AuScGe [P63mc, No. 186], +3% isotropic strain within the (11-20) plane; LDA (VWN) (remark: doubtful: the average over energy may be far from the value at the Fermi level itself, and can even change the other way); electronic density of states near the Fermi level (within about 0.2 eV) 0.386 states/eV per atom